Computed values

| formula | symmetry | case | functional | remark | result |
|---|---|---|---|---|---|
| quartz (SiO2) | P3221, trigonal | vacant O site paired with interstitial H, total magnetization (μB): 0 for q = +3, 1 for q = +2 | HISS | one charge is never the lowest (negative U); the pair isn't bound at some charges; an unsure charge correction; such values missed their lab check | luminescence band width at 0 K for capture of a hole by the defect with charge +2 0.68 eV |
| diamond cubic Si | Fd-3m | Ga on Si's site next to Se on Si's site, in its lowest form at each charge | r2SCAN | - | principal value of the isotropic elastic dipole tensor, P, for q = +1 and EF = E_VBM (positive = expansive) 4.8 eV |
| gaseous AlF2I | - | name: difluoroiodoaluminium | binary-encounter-Bethe (BEB) theory on Hartree-Fock orbitals with an ωB97M-V threshold | this method missed its lab check | maximum total ionisation cross section by electron impact 8.58 Å² |
| the reaction SiH2(CH3)2* → SiH(CH3)2* + H* on Co(0001) | - | - | optB88-vdW//rev-vdW-DF2 | not checked against measurements | energy of reaction with all species adsorbed separately -1.48 eV |